First-principles data

Cu$_{2}$Au$_{4}$Sr$_{3}$ (space group C2/m, no. 12) by r²SCAN+D3(BJ)-ATM+SOC → DOS within ~0.2 eV of E$_{F}$ 0.385 states/eV per atom
Ga$_{2}$NbTa$_{3}$ (space group Amm2, no. 38) by r²SCAN → crystallographic density D$_{x}$ 12.59 g cm⁻³, average distance from each atom to its closest neighbor 2.815 angstrom, lattice parameter a 4.835 angstrom, b 4.832 angstrom, lattice constant c 8.751 angstrom, mean interatomic distance between niobium and its 10 nearest neighbouring atoms 2.843 angstrom
GaIn$_{3}$Sc$_{2}$N$_{6}$ (space group C2/m, no. 12) by r²SCAN → lattice parameter a 10.11 angstrom, b 4.557 angstrom, lattice constant c 6.432 angstrom, crystallographic density D$_{x}$ 6.941 g cm⁻³, average distance from each atom to its closest neighbor 2.212 angstrom, β angle of the conventional unit cell 108.2 °
Al$_{4}$NPAs$_{2}$ (space group I-42m, no. 121) by r²SCAN → CBM effective mass 0.23 m_e
IrRhSrGe$_{2}$ (space group I-4m2, no. 119), neutral Ge$_{\mathrm{Rh}}$ center, 25-atom cell, from the pure elements by rSCAN (remark: doubtful: it includes the strain energy of another functional's geometry) → energy of formation 2.8 eV
MnMoTa$_{2}$ (space group P4/mmm, no. 123), substitutional vanadium on the tantalum site, 1 in 16 by r²SCAN → DOS within ~0.4 eV of E$_{F}$ 0.599 states/eV per atom
Pt$_{6}$Pd$_{2}$Ru (space group Immm, no. 71) by PBEsol (remark: doubtful: the cells may be in different spin or electronic states, so their differences needn't come from the stated change) → volume 15 Å3/atom
Au$_{3}$LaSr(1 1 0) (space group Cmcm, no. 63), 7.9 Å film by PET-MAD-S 1.6 (machine-learned potential) → surface energy γ 0.9 J/m^2
CdGePAs(0 1 0) (space group Cc, no. 9), 12.4 Å film by HSE06 → surface energy γ 0.6 J/m^2
Sn$_{4}$Pb$_{4}$Se$_{2}$TeS$_{5}$ (space group Pm, no. 6) by PBEsol → mixing enthalpy with respect to R3m Pb$_{2}$Sn$_{2}$SeTe$_{3}$ and R3m Pb$_{2}$Sn$_{2}$SeS$_{3}$ 13.38 meV/atom
WZ InAs by PET-OMat-S (machine-learned potential) → formation energy from the elements -0.2 eV atom⁻¹; vs measured: InAs (F-43m): formation enthalpy -57.8 kJ/mol
La$_{2}$Si$_{2}$O$_{7}$(1 1 0) (space group C2/m, no. 12), 17.0 Å film by HSE06 → ionisation energy 6.4 eV